Calculated properties

r2SCAN gives Lu2RuC2 in Pnma, #62 a Fermi-level density of states projected onto carbon p orbitals of 0.154 per eV per atom of any kind.